Calculated properties

We ran HSE06 hybrid DFT on a nearest-neighbor V$_{\mathrm{O}}$–Ga$_{\mathrm{Zr}}$ pair in monoclinic zirconium oxide (charge -2, spin 1/2, on the O site with 3 Zr at a mean 2.09 Å, about C1 symmetry, nucleus: O with 3 Zr at 2.04 to 2.18 Å, 3.82 Å from the atom with the most spin) and found that its ¹⁷O A-tensor eigenvalue of smallest magnitude is -5.37 MHz, its ¹⁷O HFC principal value A$_{ii}$ (second largest in magnitude) is -5.46 MHz, its oxygen-17 hyperfine interaction tensor eigenvalue farthest from zero is -7.75 MHz and its core contribution to the ¹⁷O Fermi contact term is 0.45 MHz.
When Cu migration by the interstitial mechanism in RuSi in Pm-3m is calculated with RPBE on r2SCAN geometries (remark: not checked against measurements), the 3D migration barrier is 0.55 eV and the transition-state solution energy of Cu, highest saddle, vs. elemental bulk Cu is 6.51 eV.
When Ta-for-W substitution in amorphous Ni$_{55}$W$_{45}$ (site-averaged) is calculated with r2SCAN meta-GGA (remark: a learned potential made the glass), the Bader charge of Ta is 1.03 e, the volume assigned to tantalum by Bader partitioning of the charge density is 14.1 Å^3, the magnetic moment of Ta is 0 μ_B and the distance from Ta to its nearest neighbor is 2.52 angstrom.
We ran HSE06 ΔSCF on r2SCAN+rVV10 geometries on a C atom (bonded to 3 H and O) of intact adsorbed Hf(MeCp)2Me(OMe) on amorphous SiO$_2$ with 4.1 F atoms/nm² (surface coverage 0.69 nm⁻²) (remark: not checked against measurements; one small patch, and a learned potential made the glass; the surface is metastable, as it has a lower form; partly dissociated, with a bond stretched by over 18%) and found that its core-level C 1s binding-energy shift (relative to C bonded to 3 H and O in gaseous Hf(MeCp)2Me(OMe)) is 0.56 eV.
We ran r2SCAN+rVV10 on Hf$_{0.5}$Zr$_{0.5}$O$_2$ (polar orthorhombic Pca2₁) doped with Er on 6.25% of the cation sublattice and charge-balanced by vacancies on 1.56% of O sites (-2% biaxial strain relative to the polar phase's (001) plane, lowest-energy orientation for this phase, one Hf$_{15}$Zr$_{15}$Er$_2$O$_{63}$ SQS cell) (remark: not checked against measurements) and found that its energy relative to the polar orthorhombic Pca2_1 film is -24.7 meV per formula unit.
When a free-standing 1H-MoTe$_2$ monolayer with one top-face Te monovacancy and a single He atom on the sheet (at the maximum of the minimum-energy path through the sheet) is calculated with r2SCAN+rVV10, the calculated occupied–unoccupied gap at the Brillouin-zone centre (62-atom periodic sheet) is 0.71 eV.
We ran r2SCAN ΔSCF on a nearest-neighbor Ti$_{\mathrm{Ga}}$–N$_{\mathrm{O}}$ pair in β-gallia (charge 0, on the O site with 3 Ga at 1.84 to 1.94 Å and the Ga site with 6 O at 1.94 to 2.07 Å, atom: Ga with 1 N at 1.85 Å and 3 O at 1.85 to 1.88 Å, 1.9 Å from the defect) (remark: such values missed their lab check, which had only other elements) and found that its Ga 2p binding energy shift with respect to the corresponding site in the pristine bulk is -0.39 eV, its Ga 2p BE shift referenced to the mean over Ga sites in the pristine host is -0.35 eV, its initial-state contribution to the Ga 2p core-level shift relative to the same site in the perfect crystal is -0.19 eV and its final-state relaxation contribution to the Ga 2p BE shift from the perfect-lattice value at the same site is -0.20 eV.
When the reaction Hf(MeCp)2(NH2)* + H* → Hf(MeCp)(NH2)* + MeCpH* on Hf/N-terminated HfN(100) (MeCpH: 1-methylcyclopentadiene) is calculated with harmonic transition-state theory on r2SCAN+rVV10//rev-vdW-DF2 (remark: the same calculation in rev-vdW-DF2 missed its lab check on barriers; the saddle is only one stage's, and another may be higher; DFT didn't follow the whole path), the log10 of the forward rate coefficient in s⁻¹ per surface site at 200 °C, for unit coverages of the reactants is -1.6, the log10 of the forward rate coefficient in s⁻¹ per surface site at 300 °C, for unit coverages of the reactants is 1.0, the log10 of the forward rate coefficient in s⁻¹ per surface site at 400 °C, for unit coverages of the reactants is 2.8 and the log10 k$_b$ (s⁻¹ per site, unit coverages) at 300 °C is 1.3.
We ran DD-PBE0 on HSE06 geometries on Co$_{\mathrm{Si}}$ in zinc-blende SiGe in F$\bar{4}$3m (an ordered alloy, charge 0, spin 1/2, about C3v symmetry, nucleus: Ge with 4 Si at 2.39 to 2.40 Å, 6.05 Å from the atom with the most spin, mean of 3 alike) (remark: may be spin-contaminated; the isotropic part lacks core polarization) and found that its isotropic ⁷³Ge hyperfine constant is -6.19 MHz and its ⁷³Ge dipolar hyperfine constant T (A∥ = a$_{iso}$ + 2T) is -0.90 MHz.
When a single Al atom adsorbed at an A-type, square-microfaceted step of Re(0001) is calculated with r2SCAN+rVV10, the nearest-neighbour distance to Re at the foot of the step is 2.63 angstrom and the magnitude of the Hirshfeld spin moment at the step's foot is 0.00 μ_B.
When the surface reaction CH$_3$CH$_2$OH_ads → CH$_2$CH$_2$OH_ads + H_ads on Ru(0001) with 2.9 × 10¹⁴ cm⁻² of preadsorbed CH$_2$CHCH$_2$ (supercell area of 1.02 nm²) is calculated with r2SCAN+rVV10//rev-vdW-DF2 (remark: not checked against measurements), the reaction energy for separately adsorbed reactants and products is -0.33 eV.
We ran optB88-vdW//rev-vdW-DF2 on the reaction Co(tmeda)Cl2* → Co(CH3N(CH2)CH2CH2N(CH3)CH3)Cl2* + H* on Co/Si-terminated CoSi(100) precovered with 10.2 H per nm² (1.56 nm² cell, tmeda: tetramethylethylenediamine) (remark: the same calculation in rev-vdW-DF2 missed its lab check on clean surfaces' barriers; the clean surface was searched harder than the layer; it binds differently on the clean surface) and found that its transition-state energy relative to that on the clean surface, both referenced to the gas phase is 2.88 eV.
When an O atom (bonded to 4 In; 3.68 Å from the defect) at interstitial H (charge +1; as a hydroxyl; nearest metals In at 2.5 Å, Ga at 2.5 Å, Zn at 2.9 Å, In at 2.9 Å and In at 3.1 Å) in amorphous mixed oxide of indium, gallium and zinc in the atomic proportions 5:1:3 is calculated with r2SCAN meta-GGA (remark: not checked against measurements; a learned potential made the glass; includes a lasting rearrangement of the glass; without the cell's charged background, about 0.2 eV higher per unit of positive charge; with the core hole its sign may differ), the O 1s binding energy shift in the initial-state approximation, relative to the O mean in the pristine film is 0.08 eV and the O 1s BE shift (initial state only, same atom, defective minus pristine) is -0.12 eV.
We ran rev-vdW-DF2 on Hf substituting for one Si atom at a depth of 0.4 Å in Sc-terminated ScSi(010) (cell axes ordered c < a < b) (remark: this method missed its lab check on pure metals; run without spin, though it may be magnetic) and found that its substitution energy E$_{sub}$ (Hf on the Si site, elemental solid reference states) is 3.19 eV.
When hydrogen adatom on Si-terminated MoSi$_2$(112) (tetragonal) bearing 9.7 preadsorbed CO groups per square nanometre (supercell area of 1.24 nm²) is calculated with rev-vdW-DF2 (remark: the surface itself rearranges; the layer rearranges into a lower form than its reference; may include a further rebuilding of the surface), the nearest surface Si distance from adsorbate H is 1.49 angstrom.
We ran r2SCAN meta-GGA on an ordered alloy with Mo on 1 of 8 Ti sites in TiN in Fm-3m (neutral Ti7MoN8 cell of symmetry Fm-3m, in tension along [100], other stresses relaxed) and found that its lateral strain normal to both the tensile axis and [010] at 15% elongation is -2.2 % and its lateral strain normal to both the tensile axis and [010] at 17.5% elongation is -2.5 %.
When a Ga atom (bonded to 4 O; to 5 O without the defect; 3.54 Å from the defect) at interstitial H (charge -1; as H on metal; nearest metals Ga at 1.5 Å, Ga at 2.4 Å, Ga at 2.8 Å, Ga at 3.1 Å and Ga at 3.3 Å) in amorphous In-Ga-Zn oxide (In:Ga:Zn = 2:3:1) is calculated with LAK on r2SCAN geometries (remark: such values missed their lab check; a learned potential made the glass; usually not the lowest form at this charge; includes a lasting rearrangement of the glass), the ⁷¹Ga quadrupolar coupling constant C_Q is 11.9 MHz.
When tungsten on the Ni sublattice at the Σ3 (111)[1$\bar{1}$0] symmetric tilt grain boundary in NiAl with the CsCl structure (number of solute atoms per unit GB area = 7.04 nm⁻²) is calculated with LAK + Landauer transport (remark: the same calculation in r2SCAN missed its lab check on pure metals' clean boundaries; may not be converged), the Δγ$_{GB}$ (specific resistance change from the clean GB) is -0.090 fΩ m², the ASR (area-specific resistance) is 0.627 fΩ m², the ⟨R⟩, average electron reflection probability is 40.3 % and the area-normalised Landauer conductance, G/A is 0.6428 ×10¹⁵ S/m².
We ran ωB97X-D3(BJ) on gaseous BCl2(hmds)⁻ (doublet, anion of: (bis(trimethylsilyl)amino)dichloroborane) (remark: the ion is at best metastable) and found that its zero-point energy is 6.400 eV.
We ran r2SCAN meta-GGA on a nearest-neighbor V$_{\mathrm{F}}$–V$_{\mathrm{F}}$ pair in α-calcium fluoride (ground-state structure at each charge state q) (remark: not checked against measurements) and found that its ε(0/-1) − E$_v$ is 7.49 eV, its pressure coefficient of ε(0/-1) − E$_V$ is 39 meV/GPa and its pressure coefficient of the (0/-1) transition level relative to the conduction band, as depth below the CBM is 28 meV/GPa.
We ran HSE06 hybrid DFT on Pb substituting for Se in free-standing monolayer 2H-MoSe$_2$ (remark: the defect holds the carrier little better than the perfect sheet does; such values missed their lab check) and found that its ε(-1/-2) − E$_v$ is 2.26 eV, its E$_c$ − ε(-1/-2) is -0.28 eV and its (-1/-2) charge transition level relative to the vacuum level is -3.46 eV.
When an In atom (with a share of the trapped electrons; neighbours O at 2.12, 2.18, 2.18, 2.30 and 2.45 Å; nearest metal Ga at 3.12 Å; 2.07 Å from the defect) at an O vacancy (charge 0; the missing O was bonded to 2 In and 1 Ga; nearest metals In at 1.9 Å, In at 2.1 Å, Ga at 2.1 Å, In at 3.4 Å and In at 3.5 Å) in amorphous In-Ga oxide (In:Ga = 3:1) is calculated with r2SCAN meta-GGA (remark: a learned potential made the glass; it may ionize in a larger cell), the increase in s-electron count within the atomic sphere relative to the same atom without the defect is 0.06.
We ran ωB97M-V/SMD//B3LYP-D4 on the first transition state for Zr–O bond cleavage in Zr(OH)$_3$-OZr(OH)$_3$ (ZrO$_2$ cluster model) by HF in water (no further explicit waters, etchant at 1 mol/L, a path on which the metal first binds the new group; at this point: Zr-F forms and H transfer) and found that its bond order (Wiberg) of the Zr–O linkage to the departing fragment is 0.84, its IAO atomic charge at the Zr centre is 1.81 e, its IAO charge on the leaving O is -0.83 e and its Zr-F Wiberg bond order (forming bond) is 0.05.
We ran harmonic transition-state theory on RPBE//rev-vdW-DF2 on the reaction Cu(Me-amd)* → Cu(CH3NC(CH3)NCH2)* + H* on Al-terminated θ-CuAl2(001) precovered with 21.9 Cu per nm² (1.46 nm² cell, Me-amd: N,N'-dimethylacetamidinate) (remark: the layer has a lower arrangement that the search missed; the surface itself rearranges; counts from the reactant's rearranged layer; the top may be too high, as its layer is in a higher form than the reactant's; the layer is metastable; may be too fast, as any rise to the separated fragments isn't counted) and found that its log10 γ at 300 °C, γ = reaction probability per gas-surface collision is 0.0.
We ran transition-state theory with Eckart tunneling on CCSD(T)//ωB97X-D3(BJ) on the vapor-phase protolysis RuOF$_4$ + CH$_3$CH(CH$_3$)OH -> RuO(CH$_3$CH(CH$_3$)O)F$_3$ + HF (remark: the same calculation in ωB97M-V missed its lab check on rates; overstated, as the saddle lies below the reactants; its basis overbinds saddles with such heavy atoms, so the barrier is probably too low) and found that its log10 of the high-pressure-limit rate constant (cm³ molecule⁻¹ s⁻¹) at 100 °C is -11.9, its log10 of the high-pressure-limit rate constant (cm³ molecule⁻¹ s⁻¹) at 200 °C is -12.6, its log10 of the high-pressure-limit rate constant (cm³ molecule⁻¹ s⁻¹) at 300 °C is -13.0 and its log10 of the high-pressure-limit rate constant (cm³ molecule⁻¹ s⁻¹) at 400 °C is -13.3.
We ran r2SCAN meta-GGA on P_Si + H near the HfO$_2$/Si(001) interface (interface 1 (HfO$_2$ on the upper Si(001) face), 0.4 Å into the Si) (remark: one site in one model; includes a wider rearrangement of the stack; not checked against measurements) and found that its H binding energy with respect to the isolated atom, Fermi energy at the centre of the Si band gap (positive if binding is favourable) is 2.22 eV and its H detachment energy to a free atom (electron chemical potential at the Si conduction band bottom, positive if bound) is 3.07 eV.
We ran HSE06 on r2SCAN geometries on a Zn atom (bonded to 4 O at 1.88 to 2.06 Å) in amorphous In-Ga-Zn oxide (In:Ga:Zn = 1:2:1) (defect-free, quenched sample 5) (remark: such values missed their lab check; a learned potential made the glass) and found that its ⁶⁷Zn quadrupole coupling constant (C_Q) is 30.8 MHz.
We ran r2SCAN on r2SCAN+rVV10 geometries on N-doped 2H-MoS$_2$ (P63/mmc) with 2.08% of S sites substituted (7.7×10²⁰ cm⁻³) (bulk layered structure, periodically repeated neutral impurities, r2SCAN+rVV10 lattice of the pure host, spin-orbit coupling not included) (remark: not checked against measurements) and found that its spectral weight of the unfolded band at the Fermi surface is 55 %, its N-derived fraction of the band at the Fermi level E$_F$ is 11 % and its host band weight on the substitution site before doping (at the Fermi surface) is 0.7 %.
We ran r2SCAN meta-GGA on P diffusing interstitially in NiSi (nickel monosilicide) in Pnma (ground state P on an Si site with that Si atom ejected, highest saddle for diffusion in the (001) plane, P coordinated by 4 Ni and 2 Si, host Ni relaxed off lattice sites) and found that its Bader charge on P is -1.05 e and its phosphorus atomic volume V from Bader partitioning is 15.2 Å^3.
We ran r2SCAN meta-GGA on an N dangling bond plus added H (two Si back-bonds) near the Si$_3$N$_4$/Al$_{0.25}$Ga$_{0.75}$N polar-face interfaces (2.8 Å into the a-Si$_3$N$_4$ layer from interface 1 with the (0001) metal face of Al$_{0.25}$Ga$_{0.75}$N) (remark: one site in one model; a lower structure may be missing; not checked against measurements) and found that its E$_{pass}$ (vs. H$_2$ molecules, E$_F$ at Al$_{0.25}$Ga$_{0.75}$N midgap, exothermic if negative) is -1.94 eV.
When a surface Ta atom (bonded to 10 Ta, and to 2 C and Mo of the adsorbate; level with the adsorbate-free surface's top heavy atom) beside the adsorbed product of the step Mo(CO)6 → Mo(CO)5* + CO* on bare Ta(110) (coverage 0.81 per nm²) is calculated with r2SCAN on r2SCAN+rVV10 geometries (remark: the product may have lower forms), the ground-state QTAIM charge of Ta is 0.71 e and the Bader charge on Ta in the core-hole state, including the charge of the hole is -0.05 e.
When N$_{\mathrm{B}}$ in BN (boron nitride) in F$\bar{4}$3m (charge +1, spin 1/2, about C3v symmetry, nucleus: N with 3 B at 1.51 Å, with the most spin) is calculated with DD-PBE0 on HSE06 geometries, the isotropic part of the nitrogen-14 hyperfine tensor is 72.6 MHz, the ¹⁴N dipolar HFCC A$_{dip}$ (A∥ = A$_{iso}$ + 2A_dip) is 32.0 MHz, the C$_Q$(¹⁴N) is 1.23 MHz and the Voronoi spin population of the atom is 0.557 electrons.